optB88-vdW predicts that Sc2Pt4AlSi3 (P-4m2) has a N(E) within ~0.4 eV of EF of 0.535 states/eV per atom. DFT-PBEsol predicts that CrCa2PO7 (#8) has a N(E) within ~0.4 eV of EF of 0.232 states/eV per atom, a spin polarisation near the Fermi level of 98.00 % and a largest single-site spin moment (m_max) of 0.760 μ_B. hybrid DFT (HSE06) predicts that a S-for-C substitution (site 2 of 4) in MoNbZr6C8 (#12) (1-in-24 replacement) (remark: doubtful: the cell's symmetry or starting geometry may have kept it from a lower structure) has a N(E) within ~0.4 eV of EF of 0.185 states/eV per atom. r²SCAN+SOC predicts that a neutral Pd vacancy defect (14-fold site) in Sn2Pd3Sc2 (#160) (28-site supercell) has a N(E) within ~0.4 eV of EF of 0.554 states/eV per atom. DFT (LDA) gives the (001) Bi4ScMg2Ba2 surface (#12) (21.6-Å-thick slab) an E_vac − EF of 2.3 eV. DFT-PBEsol predicts that the (100) Cu2Pt2Y surface (#139) (3.7-Å-thick slab) has an E_vac − EF of 4.2 eV. SevenNet-l3i5 (machine-learned potential) predicts that Sn substituting for Ge in BaInAuGe2 (I4mm) (1 in 10) has a substitution energy of -0.1 eV. MACE-MPA-0 (machine-learned potential) predicts that La4AsN3 (Pm-3m) has a formation energy of -1.1 eV per atom. DFT (r2SCAN) predicts that an As-for-Ge substitution (site 4 of 9) in SnGe9Si2 (#8) (1-in-27 replacement) has a lattice constant a of 13.36 Å, a lattice parameter b of 4.067 Å, a unit-cell parameter c of 11.40 Å, an average distance from the impurity site to the 4 nearest atoms of 2.496 Å and a relative change in volume per atom of 0.543 %. DFT-PBEsol gives Cs2SrSn2Se4 (C2/m) a formation energy of -1.1 eV per atom. DFT (r2SCAN) gives ordered Hf0.2Ti0.8C (#166) a N(E) within ~0.4 eV of EF of 0.139 states/eV per atom. DFT-PBEsol gives a neutral In vacancy defect (site 1 of 3) in ordered In0.375Al0.625P0.75Sb0.25 (#8) (48-site supercell) a N(E) within ~0.4 eV of EF of 0.179 states/eV per atom. mBEEF predicts that the (11-20) PbScIO6 surface (#149) (5.4-Å-thick slab) has a VBM depth below vacuum of 7.4 eV. MACE-MPA-0 (machine-learned potential) gives a Mg-for-vanadium substitution in L10 IrV (#123) (1-in-16 replacement) a substitution energy of 0.6 eV. hybrid DFT (HSE06) gives a neutral Ti vacancy defect (site 1 of 2) in MoNbTi6C4 (#160) (24-atom supercell, referenced to the pure elements) (remark: doubtful: it includes the strain energy of another functional's geometry) an energy of formation of 4.3 eV. r²SCANh predicts that a neutral K vacancy defect in K2GeCl6 (#87) (36-site supercell) has a computed maximum bandgap in the neighbourhood of the Fermi energy of 2.710 eV, a net μ_spin per cell of 1 μ_B and a largest single-site spin moment (m_max) of 0.056 μ_B. DFT-PBEsol predicts that an Au-for-Pd substitution (site 2 of 5) in ZnPd14Sc (#123) (3.57% Au doping) has a N(E) within ~0.4 eV of EF of 1.059 states/eV per atom. hybrid DFT (HSE06) gives a Ca-for-Na substitution in BiAg2NaBr6 (#146) (1-in-4 replacement) a substitution energy of -0.3 eV. PBEsol+SOC gives a (10-10)-oriented film of AlPd6La2 (thickness ≈ 10 Å, indices referred to the ordered cell, Ce substituted for the outermost La) an E_vac − EF of 3.6 eV. hybrid DFT (HSE06) predicts that the (110) CaNaP surface (#216) (9.5-Å-thick slab) has a surface energy γ of 0.6 J/m2. hybrid DFT (HSE06) gives NaCuHgGeS4 (C2) a ρ_calc of 4.514 g/cm^3, a mean nearest-neighbour distance of 2.343 Å, a mean interatomic distance between sodium and its 4 nearest neighbouring atoms of 2.654 Å and a mean interatomic distance between copper and its 4 nearest neighbouring atoms of 2.342 Å. hybrid DFT (HSE06) gives O substituting for F in NiRhF6 (R-3) (16.7% O) (remark: doubtful: the run may have ended in a false, metastable or unconverged electronic or spin state) a computed maximum bandgap in the neighbourhood of the Fermi energy of 2.396 eV, a computed ε(lowest unoccupied) − ε(highest occupied) of 2.396 eV and a net μ_spin per cell of 2 μ_B. mBEEF predicts that a Re-for-Bi substitution in GeBi2Te4 (#166) (1-in-8 replacement) (remark: doubtful: it includes the strain energy of another functional's geometry) has a substitution energy of 2.5 eV. DFT (r2SCAN) gives a neutral Co vacancy (next to 4 Al and 8 Co) in TiCo6Al (P4/mmm) (32-atom cell) (remark: doubtful) a N(E) within ~0.4 eV of EF of 0.696 states/eV per atom, a spin polarisation near the Fermi level of -59.33 %, a net μ_spin per cell of 27.57 μ_B and a largest single-site spin moment (m_max) of 1.540 μ_B. hybrid DFT (HSE06) gives a neutral Au vacancy defect in Au2PdLa3Mg3 (#157) (54-atom supercell, referenced to the pure elements) (remark: doubtful: it includes the strain energy of another functional's geometry) an energy of formation of 2.1 eV. MACE-MPA-0 (machine-learned potential) gives GaIr2Ca2Ge (#99) an elastic stiffness c44 of 28.49 GPa, a ν_VRH of 0.265, a longitudinal acoustic velocity (polycrystalline average) of 3.761 km s⁻¹, a speed of sound (shear waves, polycrystal) of 2.126 km s⁻¹ and a Debye temperature from elastic constants of 254.7 K. DFT (LDA) predicts that the (001) Ni5GeAs2 surface (#71) (5.6-Å-thick slab) has a computed energy band gap of 0.0 eV. DFT (LDA) predicts that the (10-10) Al3As2Sb surface (#186) (10.7-Å-thick slab) (remark: doubtful: it includes the strain energy of another functional's geometry) has a surface energy γ of 0.7 J/m2. DFT (r2SCAN) gives the (010) TlCsTeSe2 surface (#12) (8.1-Å-thick slab) an electron affinity (EA) of 3.6 eV. DFT-PBEsol gives a vanadium-for-Pd substitution (site 2 of 2) in alpha-Pd3Nb (1-in-27 replacement) a N(E) within ~0.4 eV of EF of 0.610 states/eV per atom, a spin polarisation near the Fermi level of 3.95 %, a net μ_spin per cell of 3.189 μ_B and a largest single-site spin moment (m_max) of 1.820 μ_B. HSE12 gives a neutral Zn vacancy defect (next to 4 Cu, 2 Rh and 6 Zn) in Zn5Cu2Rh (#12) (32-site supercell) a N(E) within ~0.4 eV of EF of 0.211 states/eV per atom. DFT (r2SCAN) gives neptunium monosulfide (NpS) (#221) a N(E) within ~0.4 eV of EF of 1.237 states/eV per atom, a spin polarisation near the Fermi level of 92.76 % and a largest single-site spin moment (m_max) of 4.158 μ_B. Experiment gives NpS (Fm-3m) an ordered moment of 0.9 μB (for Np, 4.2 K).